Simulation summary

[r²SCAN on HSE06 geometries] anatase TiO2 (No. 141), vanadium substitutional on titanium, charge 0, spin 1/2, about Cs symmetry, nucleus: O with 2 Ti at 1.91 to 1.97 Å and 1 V at 1.95 Å, 1.95 Å from the atom with the most spin, mean of 2 alike: ¹⁷O nuclear quadrupole coupling e²Qq/h = -1.62 MHz, ∫(ρ↑ − ρ↓) dV over the atom's Voronoi cell = 0.016 electrons
[r²SCAN+rVV10 with HSE06 band edges] ordered Ga0.5Al0.5Sb (No. 115), Pt_Al, ordered alloy (remark: a charge may not be stable; a further charge may be stable): lower end of the stable charge-state range = -2 e
[HSE06 on r²SCAN geometries] a-InGaZnO (In:Ga:Zn = 2:3:1), In atom (bonded to 5 O; 3.32 Å from the defect) at interstitial H (charge -1; as H on metal; nearest metals Ga at 1.9 Å, In at 1.9 Å, Ga at 3.0 Å, Ga at 3.2 Å and Ga at 3.3 Å) (remark: such values missed their lab check, which had only other elements; a learned potential made the glass; usually not the lowest form at this charge): ¹¹⁵In quadrupole coupling C_Q (eQV_zz/h) = 324 MHz
[r²SCAN+rVV10//rev-vdW-DF2] loss of one H atom from adsorbed C2H5 to the Hf/N-terminated HfN(100) surface, leaving C2H4* and H* (remark: not checked against measurements): ΔE_rxn (species adsorbed separately) = 0.09 eV
[HSE06 on r²SCAN geometries] amorphous In-Zn-O with In:Zn = 5:1, In atom (bonded to 5 O; 3.64 Å from the defect) at an O vacancy (charge +2; the missing O was bonded to 2 In and 1 Zn; nearest metals Zn at 2.3 Å, In at 2.3 Å, In at 2.5 Å, Zn at 3.0 Å and Zn at 3.1 Å) (remark: such values missed their lab check, which had only other elements; a learned potential made the glass; the sign means little, as η is near 1): ¹¹⁵In quadrupole coupling C_Q (eQV_zz/h) = 160 MHz
[HSE06 ΔSCF on r²SCAN geometries] a-InGaZnO (In:Ga:Zn = 3:1:2), metal atom (of those within 4 Å) whose 1s level changes most at interstitial H (charge +1) (remark: not checked against measurements; a learned potential made the glass; without the cell's charged background, about 0.2 eV higher per unit of positive charge; some sites include a lasting rearrangement of the glass): mean Zn 2p core-level binding-energy shift over 11 Zn sites (relative to the Zn mean in the defect-free film) = 0.12 eV, minimum Zn 2p core-level binding-energy shift over 11 Zn sites (relative to the Zn mean in the defect-free film) = -0.52 eV, highest zinc 2p binding-energy shift among the 11 sites occupied by zinc, with that element's mean in the defect-free film taken as zero = 0.49 eV, average Zn 2p binding energy shift of the 7 Zn atoms coordinated by 4 O, with respect to the Zn average in the defect-free film = 0.15 eV, average Zn 2p binding energy shift of the 4 Zn atoms coordinated by 5 O, with respect to the Zn average in the defect-free film = 0.08 eV
[HISS] interstitial O near the interface of amorphous HfO2 on monolayer WSe2, 0.2 Å into the monolayer WSe2 from interface 1, bonded to 1 Hf + 1 Se at charge 0, bonded to 3 Hf at charge -2 (remark: one site in one model; one charge is only metastable; the defect moves or rebonds away from this site; not converged with the cell's size; its depth differs with its charge; the same calculation in HSE06 missed its lab check): (0/-2) charge transition level above the VBM of monolayer WSe2 = -0.03 eV, (-1/-2) charge transition level above the VBM of monolayer WSe2 = -1.33 eV
[DFT-r2SCAN] ZnO (No. 186), wurtzite-type, under isotropic tension: mean stress σm in hydrostatic tension at 0.8% mean normal strain = 3.38 GPa, mean stress σm in hydrostatic tension at 2% mean normal strain = 7.77 GPa, mean stress σm in hydrostatic tension at 4% mean normal strain = 13.5 GPa, mean stress σm in hydrostatic tension at 6% mean normal strain = 17.8 GPa, mean stress σm in hydrostatic tension at 8% mean normal strain = 20.8 GPa, mean stress σm in hydrostatic tension at 10% mean normal strain = 22.8 GPa
[LAK on r²SCAN geometries] a-InGaZnO (In:Ga:Zn = 10:1:1), O atom (bonded to 4 In; 2.81 Å from the defect) at an O vacancy holding one H (charge +1; as H on metal; the missing O was bonded to 2 In and 1 Ga; nearest metals In at 1.8 Å, In at 2.2 Å, Ga at 2.8 Å, In at 3.2 Å and In at 3.6 Å) (remark: such values missed their lab check; a learned potential made the glass): electric quadrupole coupling constant C_Q of the O-17 nucleus = 2.71 MHz
[DD-r²SCAN] ZnTe (F-43m), Sb on Zn's site, net spin 1 μB at charge +2 and 0 μB at charge +1 (remark: such values missed their lab check): emission linewidth at 0 K for electron capture by the +2 charge state = 0.14 eV
[DFT-HSE06] a Ge vacancy near the interface of SiO2 on Si0.75Ge0.25(110) strained to Si, 4.6 Å into the Si0.75Ge0.25 from interface 2, at a site bonded to 4 Si (remark: one site in one model; a metastable level; the defect moves or rebonds away from this site; a nearby site is lower; a lower state of another sort isn't counted; this method missed its lab check): (+1/0) charge transition level above the VBM of Si0.75Ge0.25 = 0.46 eV, E_CBM(Si0.75Ge0.25) − ε(+1/0) = 0.44 eV, +1/0 CTL referenced to the VBM of amorphous SiO2 = 4.32 eV, (+1/0) charge transition level below the CBM of amorphous SiO2 = 3.16 eV
[PBEsol on HSE06 geometries] amorphous SiO2 on amorphous InGaZnO4, interstitial O (charge -2; 4.4 Å into the amorphous InGaZnO4 from the interface; nearest its centre are O at 0.0 Å, Ga at 1.9 Å and Ga at 1.9 Å) in a stack (remark: atoms' shifts narrowly missed their lab check; one small model of the interface; atoms move off their sites): initial-state ΔBE(Ga 2p) due to the defect (single atom, lower ΔBE of 2 site types 1.9 Å from defect center) = -0.90 eV, defect-induced initial-state Ga 2p binding-energy shift for one atom 1.9 Å from the defect center (higher-valued of 2 site types at that distance) = -0.60 eV, initial-state shift in the 3d binding energy of one indium atom caused by the defect centered 2.1 Å away = -0.16 eV, initial-state shift in the 2p binding energy of one zinc atom caused by the defect centered 2.1 Å away = -0.50 eV, change in O 1s binding energy on introducing the defect (initial-state model, single-atom value, 3rd highest among 3 kinds of site 2.6 Å from the defect centre) = -1.53 eV, initial-state O 1s BE shift due to the defect for the atom with the 2nd highest of 3 distinct values 2.6 Å from its center = -0.75 eV
[DFT-r2SCAN] cubic BN, Mg_B, total magnetic moment 2 μB for q = +1 and 1 μB for q = 0 (remark: one charge would lose its carrier to a band; depends on the cell's size; such barriers missed their lab check, and real ones can be far lower): classical activation energy for hole capture at charge 0, from the CC diagram = 0.10 eV, hole capture barrier from Marcus theory (initial charge state 0) = 0.10 eV
[DFT-r2SCAN] TiSi (Pnma), Co on Ti's site (remark: not checked against measurements): Co impurity formation energy, referenced to bulk Co and bulk Ti = 2.66 eV
[HSE06 on r²SCAN geometries] AlP (F-43m) with Si on 3.12% of the P sites (7.6×10²⁰ cm⁻³), periodic array of neutral dopants, at the undoped r2SCAN lattice, site symmetry -43m, no spin-orbit coupling (remark: not checked against measurements; another form is close in energy, and other methods may prefer it; its carriers are neither clearly free nor bound): doping-induced conduction band edge shift (aligned at the host cores) = 0.027 eV, fraction of spectral weight preserved at the conduction band edge = 100 %, projection of the CBM state onto Si = 1.0 %
[DFT-r2SCAN] Zn/Ge co-substituted wurtzite AlN with cation-site fractions of 8.33% Zn and 8.33% Ge, zero pressure, single Al40Zn4Ge4N48 SQS realization, lowest switching path found with all atoms free to move independently, 48 f.u. (remark: not checked against measurements): ferroelectric switching barrier = 90.5 meV per formula unit
[DD-PBE0 on HSE06 geometries] monoclinic HfO2 (No. 14), Li_i–Ba_Hf complex, charge 0, spin 1/2, about C1 symmetry, nucleus: O with 1 Li at 1.96 Å, 2 Hf at 2.00 to 2.09 Å, 1 O at 2.06 Å and 1 Ba at 2.51 Å, 2.06 Å from the atom with the most spin (remark: this charge is never the stable one): isotropic hyperfine parameter a for ¹⁷O = -66.7 MHz, ¹⁷O anisotropic hfi parameter (A∥ − a)/2 = -61.2 MHz, ¹⁷O nuclear quadrupole coupling e²Qq/h = -4.80 MHz, ∫(ρ↑ − ρ↓) dV over the atom's Voronoi cell = 0.360 electrons
[DFT (LDA)] WS2 (6 layers) in stacking configuration AbA→BcB→CaC→AbA→CaC→BcB, site order: bottom to top, uppercase = anion (remark: not checked against measurements): out-of-plane distance between the interfacial atomic planes of layers 1 and 2 from the bottom = 2.934 Å, out-of-plane distance between the interfacial atomic planes of layers 2 and 3 from the bottom = 2.940 Å, out-of-plane distance between the interfacial atomic planes of layers 3 and 4 from the bottom = 2.942 Å, out-of-plane distance between the interfacial atomic planes of layers 4 and 5 from the bottom = 2.941 Å, out-of-plane distance between the interfacial atomic planes of layers 5 and 6 from the bottom = 2.934 Å
[r²SCAN+rVV10] fluorinated MgO(111) with 13.1 bridging F per nm² and 8.7 adsorbed HF per nm², 0.92 nm² supercell (remark: a rebuilt layer, which a real surface needn't reach): vacuum-referenced VBM of the slab's upper half = -6.76 eV, E_CBM − E_vac for the slab's top half = -1.31 eV
[DFT-r2SCAN] GaSb (F-43m), Ge on Sb's site at the Sb core of the 30° Shockley partial, Burgers vector 1/6⟨112⟩, line along ⟨110⟩, glide plane (111), core structure: glide set, with its core atoms paired along the line, one defect per 17.3 Å of line (remark: this method missed its lab check in Si; includes the potential of a charged line, which depends on the cell): binding energy to the dislocation (positive = attractive) at a Fermi level 0.09 eV above the VBM = 0.25 eV, binding energy to the dislocation (positive = attractive) at a Fermi level 0.36 eV above the VBM = 0.25 eV
[ωB97M-V without VV10//ωB97X-D3(BJ)] gaseous Fe(cod), name: (1,5-cyclooctadiene)iron (remark: not checked against measurements; spin-contaminated): mean electronic polarisability at zero frequency = 18.5 Å³
[DFT-PBEsol] Ag (No. 225), stretched along [100], otherwise unconstrained (remark: past the first instability in r2SCAN): tensile Cauchy stress σ at a strain of 42.5% = 15.8 GPa
[rev-vdW-DF2] SiH3SiH2SiH2 on CO-covered, Si-terminated Mo3Si(110) (CO coverage 3.0 nm⁻²), supercell area of 1.35 nm²: net Bader charge of the adsorbate = -0.36 e, ΔΦ (after minus before adsorption) = -0.26 eV, highest harmonic wavenumber of the adsorbate = 2151 1/cm
[LC-ωPBE-D3(BJ)/SMD//B3LYP-D4 with no outer waters] reaction [V(H2O)6]³⁺ + C2H4NO2⁻ ⇌ [V(C2H5NO2)(OH)(H2O)4]²⁺ + H2O in aqueous solution, ligand, in any protonation state: glycinate (remark: the same calculation in ωB97M-V/SMD missed its lab check; the method's mean absolute error on like measurements is 10.4 log units): lg K for complex formation at 25 °C = 23.5
[DFT-r2SCAN] amorphous In-Zn oxide (In:Zn = 1:1), O atom (bonded to 1 In and 2 Zn; 3.00 Å from the defect) at interstitial H (charge -1; as H on metal; nearest metals Zn at 1.6 Å, In at 2.0 Å, Zn at 2.4 Å, Zn at 2.7 Å and Zn at 3.1 Å) (remark: such values missed their lab check; a learned potential made the glass; usually not the lowest form at this charge; includes a lasting rearrangement of the glass; the sign means little, as η is near 1): electric quadrupole coupling constant C_Q of the O-17 nucleus = 1.62 MHz, asymmetry ηQ of the quadrupole coupling tensor = 0.90
[DFT-HSE06] interstitial H near the interface of orthorhombic HfO2(100) on amorphous Al2O3, 3.5 Å into the amorphous Al2O3 from interface 1, bonded to 1 O at charge +1, bonded to 2 Al at charge -1 (remark: one site in one model; a metastable level; this method missed its lab check): ε(0/-1) above the valence band of orthorhombic-phase HfO2 = 2.46 eV, adiabatic (0/-1) trap level below the orthorhombic HfO2 conduction band = 3.57 eV, 0/-1 CTL referenced to the VBM of amorphous Al2O3 = 2.02 eV, (0/-1) charge transition level below the CBM of amorphous Al2O3 = 3.42 eV
[ωB97M-V/C-PCM//B3LYP-D4] Ge-H bond oxidation by H2O2 with HCl in aqueous solution, GeH2(GeH3)-H cluster model of germanium, concerted oxidation pathway, 3 extra explicit waters, 1 mol L⁻¹ pre-associated etchant (remark: this method missed its lab check; probably too high, as this functional overestimates saddles with a long O-O bond): Gibbs energy of activation Δ‡G at 25 °C referenced to the separated reactants (Ge–O and H–O bond making, Ge–H and O–O bond breaking) = 136.5 kJ mol⁻¹
[r²SCAN + T-matrix and Boltzmann transport] GaN, Re_Ga, q = +2, 2 unpaired e⁻, directional avg., excl. free-carrier scattering (remark: this method missed its lab check on dopants that give free carriers; the defect's scattering is probably a little low; leaves out scattering by the defect's spin or reorientation): critical defect concentration for a 10% drop in κL at 300 K = 3.2e+18 cm⁻³, critical defect concentration for a 50% drop in κL at 300 K = 4.8e+19 cm⁻³
[r²SCAN+rVV10] antiparallel bilayer of H-WTe2 on PtS2 with its upper layer shifted 1/6 of the cell's long diagonal from AbC CbC stacking, sites lettered from the bottom, anions in capitals, strained to a common lattice, AbC AcA is at 1/3 (remark: not checked against measurements): energy relative to AbC AcA stacking = 69.00 meV per unit cell, spacing of the atomic planes bounding the van der Waals gap = 3.661 Å, electrostatic potential difference (vacuum above minus vacuum below) = 211.6 mV
[r²SCAN on HSE06 geometries] Ge, Ti_i, at the measured lattice, charge +2, spin 1, about C3v symmetry, nucleus: Ge with 4 Ge at 2.44 to 2.45 Å, 6.19 Å from the atom with the most spin, mean of 6 alike (remark: a mean over unlike nuclei or directions; the isotropic part lacks core polarization): isotropic ⁷³Ge hyperfine constant = -1.81 MHz, ⁷³Ge anisotropic hf coupling A_aniso (A∥ = A_iso + 2A_aniso) = -0.08 MHz
[DD-PBE0] amorphous indium gallium oxide (1:2 In:Ga) with one O replaced by F, in place of an O atom that was bonded to two Ga (1.89, 2.10 Å) and two In (2.21, 2.24 Å) (remark: a learned potential made the glass; not checked against measurements; one site in one model; may include the glass's own relaxation): Fermi level, counted upwards from the conduction band minimum, at which the ion takes two electrons and parts into a neutral O vacancy and a distant ion (charge +1) = 0.10 eV
[DFT-PBEsol] AlN(0001) with 0.75 ML OH and 0.25 ML H2O on the top-layer Al atoms, band of the bend of OH bonded to Al (mixed with the torsion of OH2 bonded to Al; Al-O stretch of OH bonded to Al; the lower in wavenumber of 2 such; 5 modes per cell), 1.0 nm² surface cell (remark: not checked against measurements; the slab has an unscreened polarization field): per-cell infrared absorption intensity for light polarized normal to the surface = 150 km/mol